formula & symmetry & method & result \\
\hline
strontium hexaaluminate (SrAl$_{12}$O$_{19}$) & - & DFT-r2SCAN & mean Bader charge on strontium atoms 1.63 e; mean Bader charge on aluminum atoms 2.58 e; mean Bader charge on oxygen atoms -1.72 e \\
YMg2Ga3 & P-3m1 & DFT-r2SCAN & mean Bader charge on yttrium atoms 1.48 e; mean Bader charge on magnesium atoms 1.52 e; mean Bader charge on gallium atoms -1.50 e \\
Mn$_{2}$Rh$_{9}$Zn & P4/mmm & DFT-r2SCAN & mean Bader charge on manganese atoms 0.92 e; mean Bader charge on rhodium atoms -0.26 e; mean Bader charge on zinc atoms 0.54 e \\
TiCu$_{5}$In$_{2}$ & P4/mmm & DFT-r2SCAN & mean Bader charge on titanium atoms 1.29 e; mean Bader charge on copper atoms -0.30 e; mean Bader charge on indium atoms 0.11 e \\
Sc$_{4}$HfN$_{5}$ & Immm & DFT-r2SCAN & mean Bader charge on scandium atoms 1.83 e; mean Bader charge on hafnium atoms 2.26 e; mean Bader charge on nitrogen atoms -1.92 e \\
C$_{17}$H$_{15}$NO$_{5}$ & P$\bar{1}$ & r2SCAN+rVV10 & mean Bader charge on carbon atoms 0.19 e; mean Bader charge on hydrogen atoms 0.07 e; mean Bader charge on oxygen atoms -0.91 e; mean Bader charge on nitrogen atoms 0.31 e \\
CsKYb$_{2}$P$_{2}$ & P4mm & r2SCAN+rVV10 & mean Bader charge on cesium atoms 0.63 e; mean Bader charge on potassium atoms 0.74 e; mean Bader charge on ytterbium atoms 1.32 e; mean Bader charge on phosphorus atoms -2.00 e \\
C$_{7}$H$_{9}$NO$_{3}$ & P2$_{1}$/c & r2SCAN+rVV10 & mean Bader charge on carbon atoms 0.30 e; mean Bader charge on hydrogen atoms 0.32 e; mean Bader charge on oxygen atoms -1.26 e; mean Bader charge on nitrogen atoms -1.21 e \\